{"compound": "CuSn4", "space_group": "P4/nbm, tetragonal", "method": "PBEsol", "K0 [GPa]": 59}
{"compound": "Ag3AuCd2O8", "space_group": "P-1, triclinic", "method": "MACE-MPA-0 (machine-learned potential)", "K0 [GPa]": 93}
{"compound": "B8As3P5", "space_group": "Cm, monoclinic", "method": "PET-MAD-S 1.6 (machine-learned potential)", "K0 [GPa]": 156}
{"compound": "Al2Se2Te", "space_group": "Immm, orthorhombic", "method": "HISS", "K0 [GPa]": 58}
{"compound": "Ru5Ni3", "space_group": "C2/m", "method": "MACE-MPA-0 (machine-learned potential)", "K0 [GPa]": 265}
{"compound": "Al2Ge2O7", "space_group": "P21/c, monoclinic", "method": "rigid-ion Morse (force field)", "K0 [GPa]": 127}
{"compound": "Cu3NiTe2Se2", "space_group": "Cmm2, orthorhombic", "method": "HSEsol", "K0 [GPa]": 21}
{"compound": "Cu2Ag7", "space_group": "P-31m, trigonal", "method": "EAM (force field)", "K0 [GPa]": 115}
{"compound": "LaIrRhAs2", "space_group": "P4/nmm, tetragonal", "method": "PBEsol", "K0 [GPa]": 159}
{"compound": "Ba4ZnCdAs2Sb2", "space_group": "Cm, monoclinic", "method": "PET-OMat-S (machine-learned potential)", "K0 [GPa]": 32}
{"compound": "La4PtPd3", "space_group": "Pmm2", "method": "PET-MAD-S 1.6 (machine-learned potential)", "K0 [GPa]": 59}
{"compound": "Ta4TiNb4", "space_group": "Fmmm, orthorhombic", "method": "PET-MAD-S 1.6 (machine-learned potential)", "K0 [GPa]": 120}
{"compound": "Sc3Ru2Co", "space_group": "Cmmm", "method": "SevenNet-0 (machine-learned potential)", "K0 [GPa]": 144}
{"compound": "Ta2RuCo5", "space_group": "Cmmm", "method": "r²SCAN", "K0 [GPa]": 274}
{"compound": "Cd2Zn2Se3Te", "space_group": "C2", "method": "PBEsol", "K0 [GPa]": 55}
{"compound": "Hf5NbC3", "space_group": "P31m", "method": "PET-OMat-S (machine-learned potential)", "K0 [GPa]": 145}
{"compound": "LaCoPoO6", "space_group": "P312, trigonal", "method": "r²SCAN", "K0 [GPa]": 144}
{"compound": "Ti3Pd2PtIn3", "space_group": "P-62m, hexagonal", "method": "r²SCAN", "K0 [GPa]": 136}
{"compound": "YMnAl3", "space_group": "Pm-3m, cubic", "method": "PET-OMat-S (machine-learned potential)", "K0 [GPa]": 81}
{"compound": "Ba8AuIn2", "space_group": "C2/m, monoclinic", "method": "PBEsol", "K0 [GPa]": 17}
{"compound": "Fe4Co4SiGe3", "space_group": "Pm, monoclinic", "method": "PET-OMat-S (machine-learned potential)", "K0 [GPa]": 160}
{"compound": "KSnFBr2", "space_group": "P21/m", "method": "PET-MAD-S 1.6+D3(BJ) (machine-learned potential)", "K0 [GPa]": 18}
{"compound": "Hg2ZnCdS4", "space_group": "Cm, monoclinic", "method": "PET-OMat-S (machine-learned potential)", "K0 [GPa]": 54}
{"compound": "HfZrGe2", "space_group": "Pmc21, orthorhombic", "method": "PET-OMAD-S (machine-learned potential)", "K0 [GPa]": 124}